First-principles data

According to r2SCAN, Ba2Bi2CuF14Mg [No. 15] has a ΔHf of -3.11 eV/atom.
According to r2SCAN, Ag2AuLa8 [No. 12] has a density of states at the Fermi energy including spin-orbit interaction of 0.93 per eV per atom.
At the r2SCAN level, AlCu2MnSe4 [No. 121] shows a DOS at the Fermi level of 0.41 per eV per atom.
At the HSE06 level, Ni4PdPt4 [No. 139] shows a computed E_gap of 0.00 eV.
At the r2SCAN level, Mn3Fe [Pmmm] shows a reflectivity for light of wavelength 450 nm of 52 %, a reflectivity for light of wavelength 550 nm of 52 %, a reflectivity for light of wavelength 633 nm of 54 % and a reflectivity for light of wavelength 650 nm of 55 %.
At the r2SCAN+rVV10 level, Bi2SbTe3 [No. 164] shows an imaginary part of the interband dielectric function at 0.5 eV of 22, an imaginary part of the interband dielectric function at 0.75 eV of 25, an imaginary part of the interband dielectric function at 1 eV of 28, an imaginary part of the interband dielectric function at 1.25 eV of 33, an imaginary part of the interband dielectric function at 1.5 eV of 45 and an imaginary part of the interband dielectric function at 2 eV of 60.
At the r2SCAN level, Ga2In2Sr [No. 139] shows an In 5s orbital occupancy per atom of 1.0, an In 5s-band center vs. EF (occupied states) of -6.24 eV, an In 5p orbital occupancy per atom of 2.4, an In 5p-band center vs. EF (occupied states) of -3.13 eV, a Ga 4s orbital occupancy per atom of 1.2 and a Ga 4s-band center vs. EF (occupied states) of -6.08 eV.
According to r2SCAN, AlCu2Sr2 [No. 15] has a Sr-site Vzz of 3.34 ×10²¹ V/m², a quadrupole asymmetry parameter for strontium of 0.96, a magnitude of CQ(Sr) of 24.7 MHz, a highest-frequency Sr NQR line of 3.78 MHz, a Cu-site Vzz of 4.66 ×10²¹ V/m² and a quadrupole asymmetry parameter for copper of 0.24.
According to r2SCAN, Ir3Sn5Y2 [No. 36] has an average volume per atom of 21.1 Å^3/atom.
At the r2SCAN+rVV10 shifted to the HSE06 gap level, C12H16OSi [No. 4] shows a direct absorption onset at α = 1 μm⁻¹ of 3.96 eV, a computed offset of the absorption onset above the band gap of 0.02 eV, a direct absorption onset at α = 10 μm⁻¹ of 4.09 eV, an α_dir(589 nm) of 0.00 per μm and an ideal solar cell efficiency for a 0.5 μm thick absorber with direct absorption only of 0.0 %.
At the r2SCAN level, Ti6Pt5Zn [C2/m] shows a computed band gap including spin-orbit coupling of 0.00 eV.
At the r2SCAN level, Ir2MoZn2 [No. 65] shows an absorption cross section per unit volume of a small sphere in water from 400 to 700 nm of 10 μm²/μm³ and an absorption cross section per unit volume of a small sphere in water from 700 to 1350 nm of 4.0 μm²/μm³.